Calculated properties

At the HSE12s level, the (11-20) surface of V4GeSiN2 in P-6m2 (4.4 Å film) (remark: doubtful: it includes the strain energy of another functional's geometry) shows a surface energy σ of 1.8 J m⁻².
At the MACE-MPA-0 (machine-learned potential) level, rhombohedral Ti2V2CN3 in R-3m, no. 166 shows a min. optical phonon freq. at Γ (imag. as negative) of 131.1 1/cm.
According to MGGAC, the point defect Pb(Sc) in rhombohedral Y2ScAlO6 in R-3, no. 148 (1-in-4 replacement) has a total magnetic moment per cell of 0.996 μB and a largest local magnetic moment (spin contribution) of 0.324 μB.
At the r2SCAN+D3(BJ) level, a sheet of ordered SnS1.5Te0.5 shows an E_vac − E_CBM of 5.3 eV.
According to mBEEF, MoRuCoSi3 in R3m has a DOS within ~0.4 eV of E_F of 0.340 states/eV per atom.
According to PBEsol, a (100)-oriented monoclinic MnPt2Cu6 surface in C2/m, no. 12 (t_film = 5.3 Å) (remark: not the ground state) has a work function of 4.4 eV.
According to OFR2, a (0001)-oriented hexagonal RhAl3 surface in P63/mmc, no. 194 (t_film = 7.7 Å) has a DOS within ~0.2 eV of E_F of 0.599 states/eV per atom.
According to r2SCAN, a (110)-oriented monoclinic BaLa8Ir4 surface in C2/m, no. 12 (t_film = 4.1 Å) has a work function of 2.6 eV.
According to r2SCAN, trigonal PtCuAl3 in P3m1, no. 156 has a formation energy per atom of -0.7 eV per atom.
At the MS-PBEl level, the neutral point defect Ba(Mg) in tetragonal BaMg2InGa in I4mm, no. 107 (25-atom supercell, referenced to the pure elements) (remark: doubtful: it includes the strain energy of another functional's geometry) shows an energy of formation of 1.3 eV.
At the PBEsol level, the neutral point defect P(In) (site 3 of 3) in monoclinic In3Ga4P5As2 in Cm, no. 8 (42-atom supercell, referenced to the pure elements) (remark: doubtful: it relaxed to a cell whose proportions differ from the given one's by over 8%) shows an energy of formation of 1.5 eV.
At the TM level, a (11-20)-oriented trigonal SrMgAu2Ge2 surface in P-3m1, no. 164 (t_film = 8.9 Å) shows a work function of 3.8 eV.